Calculated properties

Crystal & System & Method & Remark & Isotropic ¹⁸¹Ta hyperfine coupling a [MHz] \\
\hline
monoclinic HfO₂ & Ta_Hf-Sn_Hf, charge 0, spin 1/2, about C1 symmetry, nucleus: Ta with 7 O at 1.92 to 2.21 Å, part of the defect, 3.45 Å from the atom with the most spin & DD-PBE0 on HSE06 geometries & transition-metal guests' couplings missed their lab check; this charge is never the stable one; much of the isotropic part may be the PAW potential's error; the PAW potential made test molecules' isotropic parts too large; the orbital term is left out, and may be large; the isotropic part lacks core polarization & -76.8 \\